Calculations on the reaction Al* + 3 F* + 3 Zn(C2H5)2(g) → Al vacancy + Al(C2H5)3(g) + 3 ZnF(C2H5)(g) at a top Al atom (originally bonded to 5 F) on AlF3 (amorphous) (cell area 1.39 nm²) with ωB97M-V//r²SCAN+rVV10 (remark: r2SCAN+rVV10 missed its lab check on which materials etch; one site of one small amorphous model) yield an energy of the overall reaction per atom removed of 6.49 eV. With RPBE//r²SCAN+rVV10, we obtain for the reaction Sc* + 3 F* + 2 NH3(g) → Sc vacancy + ScF3(NH3)2(g) at a top Sc atom (originally bonded to 5 F) on fivefold-coordinated site on ScF3(100) (cell area 1.62 nm²) (remark: not checked against measurements; the vacancy's form may be peculiar to r2SCAN+rVV10) an energy of the overall reaction per atom removed of 2.68 eV. Calculations on the reaction In* + 3 F* + 3 Hacac(g) → In vacancy + In(acac)3(g) + 3 HF(g) at a top In atom (originally bonded to 3 O and 3 F) on fluorinated In2O3(111) surface of the bixbyite phase at a F coverage of 3.4 nm⁻² (cell area 1.78 nm²) with HSE06-D3(BJ)//r²SCAN+rVV10 (remark: r2SCAN+rVV10 missed its lab check on which materials etch) yield an energy of the overall reaction per atom removed of 4.56 eV. With r²SCAN+rVV10, we obtain for the etch reaction LaF3(s) + 2 NH3(g) → LaF3(NH3)2(g) of periodic bulk crystal of LaF3 (P-3c1) an energy of the overall reaction per atom removed of 2.80 eV. Calculations on the reaction Hf* + 4 F* + CH3OH(g) → Hf vacancy + HfF3(OCH3)(g) + HF(g) at a top Hf atom (originally bonded to already come out onto the surface, 6.3 Å from its site, and has 6 F) on fluorinated m-HfO2(-111), F areal density 18.3 × 10¹⁴ cm⁻² (after surface restructuring, in a cell of 1.31 nm²) with r²SCAN+rVV10 (remark: this method missed its lab check on which materials etch; the surface has many rebuilt forms, and lower ones may exist; the surface is metastable, as it has a lower form) yield an energy of the overall reaction per atom removed of 3.22 eV. With RPBE//r²SCAN+rVV10, we obtain for the reaction Al* + 3 F* + 3 C2H6(g) → Al vacancy + Al(C2H5)3(g) + 3 HF(g) at a top Al atom (originally bonded to 3 O and 3 F) on (0001) surface of fluorinated α-Al2O3, 15.3 F atoms/nm² (cell area 1.37 nm²) (remark: r2SCAN+rVV10 missed its lab check on which materials etch) an energy of the overall reaction per atom removed of 8.44 eV. With rev-vdW-DF2//r²SCAN+rVV10, we obtain for the reaction Mg* + 2 Cl* + 2 NH3(g) → Mg vacancy + Mg(NH2)2(g) + 2 HCl(g) at a top Mg atom (originally bonded to 5 Cl) on MgCl2 (10-14) surface (cell area 1.56 nm²) (remark: r2SCAN+rVV10 missed its lab check on which materials etch) an energy of the overall reaction per atom removed of 5.96 eV. With r²SCAN+rVV10, we obtain for the reaction Ca* + 2 H(Me2amd)(g) → Ca vacancy holding 2 H + Ca(Me2amd)2(g) (Me2amd = N,N'-dimethylacetamidinate) at a top Ca atom (originally bonded to 5 O) on bare CaO(100) (1.37 nm² cell) (remark: this method missed its lab check on which materials etch) an energy of the overall reaction per atom removed of 1.28 eV. Calculations on the reaction Hf* + 4 F* + 3 SiBr4(g) → Hf vacancy + HfFBr3(g) + 3 SiFBr3(g) at a top Hf atom (originally bonded to 6 F) on HfF4 (amorphous) (cell area 1.39 nm²) with RPBE//r²SCAN+rVV10 (remark: r2SCAN+rVV10 missed its lab check on which materials etch; one site of one small amorphous model) yield an energy of the overall reaction per atom removed of 0.03 eV. Calculations on the etch reaction AgCl(s) + HNMe2(g) → Ag(NMe2)(g) + HCl(g) of periodic bulk crystal of AgCl (Fm-3m) with rev-vdW-DF2//r²SCAN+rVV10 (remark: only r2SCAN+rVV10 has a lab check's verdict) yield an energy of the overall reaction per atom removed of 3.49 eV. Calculations on the reaction Hf* + 4 F* + 3 SiCl4(g) → Hf vacancy + HfFCl3(g) + 3 SiFCl3(g) at a top Hf atom (originally bonded to 6 F) on HfF4 (100) surface (cell area 1.52 nm²) with HSE06-D3(BJ)//r²SCAN+rVV10 (remark: r2SCAN+rVV10 missed its lab check on which materials etch) yield an energy of the overall reaction per atom removed of 2.30 eV. With HSE06-D3(BJ)//r²SCAN+rVV10, we obtain for the etch reaction CuCl2(s) + Hacac(g) → CuCl(acac)(g) + HCl(g) of bulk CuCl2 (C2/m) (remark: only r2SCAN+rVV10 has a lab check's verdict) an energy of the overall reaction per atom removed of 1.67 eV.